{"compound": "Sn4Se3S5", "space_group": "Cm", "method": "DFT (LDA)", "remark": "doubtful: it includes the strain energy of another functional's geometry", "formation energy from the elements [eV atom⁻¹]": -0.46}
{"compound": "Ga5BAs6", "space_group": "Pmm2", "method": "DFT-PBEsol", "a [angstrom]": 3.904, "cell length b [angstrom]": 11.79, "unit-cell parameter c [angstrom]": 5.544}